baddeleyite-type hafnia, (Ta_Hf–Y_Hf) defect complex, charge +1, spin 1/2, about C1 symmetry, nucleus: Hf with 7 O at 2.06 to 2.18 Å, 2.15 Å from the atom with the most spin by PBEsol on HSE06 geometries → net unpaired spin inside the atomic Voronoi polyhedron -0.011 electrons
aluminum nitride, (Si_Al–Zn_Al) defect complex, charge +1, spin 1/2, about C1 symmetry by DD-PBE0 on HSE06 geometries → net unpaired spin on all aluminum atoms combined 0.00 electrons, net unpaired spin on all nitrogen atoms combined 0.95 electrons, net unpaired spin on all silicon atoms combined 0.00 electrons, net unpaired spin on all zinc atoms combined 0.05 electrons
zincblende silicon carbide, (P_Si–V_Si) defect complex, 3C polytype, charge -1, spin 1, about Cs symmetry, nucleus: Si with 4 C at 1.83 to 1.91 Å, 3.66 Å from the atom with the most spin, mean of 2 alike by DD-PBE0 on HSE06 geometries (remark: the isotropic part lacks core polarization) → Si-29 contact hyperfine constant 9.86 MHz, anisotropic ²⁹Si hyperfine constant b (A∥ = a + 2b) -0.44 MHz
sinoite (disilicon dinitride oxide), (B_Si–O_N) defect complex, charge -1, spin 1/2, about C1 symmetry, nucleus: B with 1 O at 1.44 Å, 2 N at 1.54 Å and 1 Si at 2.27 Å, part of the defect and with the most spin by DD-PBE0 on HSE06 geometries (remark: this charge is never the stable one) → isotropic hyperfine parameter a for ¹¹B 130 MHz, dipolar hyperfine coupling T of ¹¹B (A∥ = a_iso + 2T) 33.7 MHz, ¹¹B nuclear quadrupole coupling eQV_zz/h -0.27 MHz, net unpaired spin inside the atomic Voronoi polyhedron 0.505 electrons
amorphous mixed oxide of indium, gallium and zinc in the atomic proportions 2:3:1, Ga atom (bonded to 5 O at 1.89 to 2.13 Å), defect-free, quenched sample 4 by LAK on r2SCAN geometries (remark: such values missed their lab check; a learned potential made the glass) → ⁷¹Ga quadrupole coupling C_Q (eQV_zz/h) -11.2 MHz
*CH₂OH → *HCHO + *H on the Si/Ti-terminated Ti₅Si₃(0001) facet by harmonic transition-state theory on rev-vdW-DF2 (remark: this method missed its lab check on barriers; the program warned about an electronic state) → lg(k_fwd/s⁻¹) at 200 °C 8.3, lg(k_fwd/s⁻¹) at 300 °C 9.1, lg(k_fwd/s⁻¹) at 400 °C 9.7, base-10 logarithm of the per-site reverse rate constant in s⁻¹ at 300 °C and unit coverages -7.8
Al(C2H5)2Cl adsorbed on Al/Ir-terminated IrAl(110) by detailed balance with unit sticking on rev-vdW-DF2 (remark: this method missed its lab check on binding energies) → common logarithm of the desorption rate coefficient k_des in s⁻¹ at 300 °C 0.7
interstitial H in the near-interface region of the HfO₂/GaN(0001) system, 5.1 Å into the GaN from interface 2, the N face, (000-1), of GaN against HfO2, bonded to 1 N at charge +1, bonded to 3 Ga at charge -1 by HSE06 (remark: one site in one model) → net spin polarization N↑ − N↓ in charge state +1 0.00 μB, d(H–N), shortest bond of the H atom, q = +1 1.008 Å, IAO charge of the H atom, charge state +1 0.26 e